Computed values

Crystal, System, Functional, Remark, Result
bare Ge(100) slab with p(2×2) dimer buckling, "Cl atom (bonded to Zr; one of 3 alike) of intact adsorbed ZrCl4, adsorbate coverage of 0.78 per nm²", r²SCAN ΔSCF on r²SCAN+rVV10 geometries, not checked against measurements, core-level Cl 2p3/2 binding-energy shift (relative to Cl bonded to Zr in gaseous ZrCl4) -2.78 eV; initial-state part of the Cl 2p3/2 shift (relative to Cl bonded to Zr in gaseous ZrCl4) -0.79 eV; final-state (screening) part of the Cl 2p3/2 shift (relative to Cl bonded to Zr in gaseous ZrCl4) -1.99 eV
a-HfO2 functionalized with OH at 6.7 groups/nm², "Cl atom (bonded to Si; one of 2 alike) of intact adsorbed SiCl2, adsorbate coverage of 0.84 per nm²", HSE06 ΔSCF on r²SCAN+rVV10 geometries, "not checked against measurements; one small patch, and a learned potential made the glass; a bond of the surface opens", core-level Cl 2p3/2 binding-energy shift (relative to Cl bonded to Si in gaseous SiCl2) -3.20 eV
pristine (010) facet of Pnma NiSi (smallest lattice constant b), "Cl atom (in Cl4W; bonded to W) of reacted WCl5 (split into Cl4W (on Ni and Si) and Cl (on Si)), adsorbate coverage of 0.89 per nm²", r²SCAN ΔSCF on r²SCAN+rVV10 geometries, "not checked against measurements; the thin slab distorts; the surface is metastable, as it has a lower form; other products may be lower; a charge-transfer final state, so the main line may lie higher", "core-level Cl 2p3/2 binding-energy shift (relative to Cl bonded to H in gaseous HCl, after adding the adsorbate-free surface's work function) -4.36 eV; final-state (screening) part of the Cl 2p3/2 shift (relative to Cl bonded to H in gaseous HCl, after adding the adsorbate-free surface's work function) -3.85 eV"
"Si0.5Ge0.5(100) with Si–OH and Ge–H on every dimer, alternating sides along the dimer row", "Cl atom (in Cl3Ti; bonded to Ti; accepting an H bond from O; one of 3 alike) of the adsorbed product of the step O-H* + TiCl4 → O-TiCl3* + HCl, adsorbate coverage of 0.82 per nm²", r²SCAN ΔSCF on r²SCAN+rVV10 geometries, "not checked against measurements; one random arrangement of the alloy; the product may have lower forms; less sure, as electrons probably drifted into a level that the hole pulls down", core-level Cl 2p3/2 binding-energy shift (relative to Cl bonded to Ti in gaseous TiCl4) -2.17 eV; final-state (screening) part of the Cl 2p3/2 shift (relative to Cl bonded to Ti in gaseous TiCl4) -1.52 eV
hydroxylated α-Al2O3(0001) termination with 15.3 μ-OH/nm², "Cl atom (bonded to Al; accepting an H bond from O; Cl-Al 2.15 Å; one of 2 alike) of intact adsorbed Al2Cl6, adsorbate coverage of 0.73 per nm²", HSE06 ΔSCF on r²SCAN+rVV10 geometries, "not checked against measurements; partly dissociated, with a bond stretched by over 18%", core-level Cl 2p3/2 binding-energy shift (relative to Cl bonded to Al in gaseous Al2Cl6) -3.46 eV
hydroxyl-terminated bixbyite Y2O3(111) with 3.1 bridging OH groups per square nanometer, "Cl atom (bonded to 2 Y of the surface) of reacted MoO2Cl2 (split into ClMoO2 (on O and Y) and Cl (on Y)), adsorbate coverage of 0.52 per nm²", HSE06 ΔSCF on r²SCAN+rVV10 geometries, not checked against measurements; other products may be lower, core-level Cl 2p3/2 binding-energy shift (relative to Cl bonded to Mo in gaseous MoO2Cl2) -4.79 eV
bare Rh(111), "Cl atom (bonded to W, and to Rh of the surface) of intact adsorbed WOCl4, coverage 1.01 per nm²", RPBE ΔSCF on r²SCAN+rVV10 geometries, "not checked against measurements; partly dissociated, with a bond stretched by over 18%; at best metastable, as a reacted form is lower", "core-level Cl 2p3/2 binding-energy shift (relative to Cl bonded to W in gaseous WOCl4, after adding the adsorbate-free surface's work function) -1.99 eV"
(0001) surface of β-Si3N4 with NH2 and NH coverages of 6.0 and 6.0 nm⁻², "Cl atom (in Cl4Ta; bonded to Ta; one of 4 alike) of the adsorbed product of the step N-H* + TaCl5 → N-TaCl4* + HCl, adsorbate coverage of 0.67 per nm²", r²SCAN ΔSCF on r²SCAN+rVV10 geometries, not checked against measurements; the product may have lower forms, "core-level Cl 2p3/2 binding-energy shift (relative to Cl bonded to Ta in gaseous TaCl5, a mean over 5 such atoms) -3.56 eV; initial-state part of the Cl 2p3/2 shift (relative to Cl bonded to Ta in gaseous TaCl5, a mean over 5 such atoms) -2.75 eV; final-state (screening) part of the Cl 2p3/2 shift (relative to Cl bonded to Ta in gaseous TaCl5, a mean over 5 such atoms) -0.81 eV"